First-principles data

Q: What does r2SCAN give for a Zn atom (bonded to 3 O; 3.51 Å from the defect) at an O vacancy (charge 0; the missing O was bonded to 2 In and 1 Zn; nearest metals Zn at 1.7 Å, In at 1.8 Å, In at 2.2 Å, Zn at 2.7 Å and Zn at 3.1 Å) in non-crystalline InGaZnO4 (remark: such values missed their lab check; a learned potential made the glass)?
A: The quadrupole coupling C_Q of ⁶⁷Zn is 52.3 MHz and the field-gradient asymmetry η is 0.25.